1. π-ErBO3: DFT (r2SCAN) RMS atomic displacement (Er, a axis, 298 K) 0.060 Å, root-mean-square displacement of erbium atoms along b at 298 K 0.061 Å, Er c-axis RMS displacement at 298 K 0.057 Å, RMS atomic displacement (B, a axis, 298 K) 0.063 Å, root-mean-square displacement of boron atoms along b at 298 K 0.063 Å, B c-axis RMS displacement at 298 K 0.059 Å
2. Cd3Te2Se in Cc, electrons: HSE06 + SOC thermopower at 600 K for a doping level of 1e+18 cm⁻³ -295 μV K⁻¹, thermopower at 600 K for a doping level of 1e+19 cm⁻³ -126 μV K⁻¹
3. BaGe4O9 in P321, T/K = 600: DFT (r2SCAN) cutoff frequency for 50% of the phonon heat transport 60 1/cm, cutoff frequency for 90% of the phonon heat transport 298 1/cm
4. In4Se3 in Pnnm: HSE06 + SOC σ/τ (undoped, 300 K) 1.3e-05 ×10¹⁸ per Ω m s, σ/τ (undoped, 600 K) 0.0099 ×10¹⁸ per Ω m s, σ/τ (undoped, 900 K) 0.12 ×10¹⁸ per Ω m s
5. Cu2ZnF8 in P21/c, T/K = 300: DFT (r2SCAN) lattice thermal conductivity along the a axis within a single 100 nm grain 1.9 W/(m·K), κL along b in a single 100 nm grain 0.95 W/(m·K), intragrain lattice thermal conductivity along c for a grain size of 100 nm 1.7 W/(m·K)
6. Cr2(CN2)3 in R-3c: r2SCAN and HSE06 static dielectric constant κ 9.9
7. Ag3ScF6 in P6322: DFT (r2SCAN) dω_max/dP 11.4 cm-1/GPa, mode Grüneisen parameter of the highest-frequency phonon 0.94, minimum mode Grüneisen parameter for frequencies at or above 50 cm-1 -2.5, B0 47 GPa
8. AgCu2TaSe4 in P-42m: r2SCAN+rVV10 and r2SCAN largest longitudinal piezoelectric stress constant 0.09 C/m², maximum longitudinal piezoelectric coefficient d33* 3.2 pC/N, largest shear piezoelectric strain coefficient 5.8 pC/N, magnitude of the piezoelectric charge constant under hydrostatic pressure 0.0 pC/N, maximum g33 over all directions 55.1 mV m/N, maximum k_t² 0.3 %